We ran r2SCAN on Ni3Be2Zn2 (I4/mmm) and found that its calculated density is 7.50 g cm⁻³, its E_hull (compound itself excluded from the hull) is 26 meV per atom, its cohesive energy (E_coh) is 3.83 eV atom⁻¹ and its electronic density of states at the Fermi level N(EF) is 0.26 per eV per atom.
We ran r2SCAN+rVV10 on titanium dioxide (101) (P42/mnm)/monoclinic ditellurium pentoxide (001) and found that its work of separation is 1.42 J/m^2, its shortest interatomic distance across the interface is 1.89 Å and its dipole potential step across the interface is -0.515 eV.